| Compound | Space group | Method | Atomic volume [A^3/atom] |
|---|---|---|---|
| monoclinic Sr3Mn5As4Se2 | Cm | r²SCAN+rVV10 | 24.5 |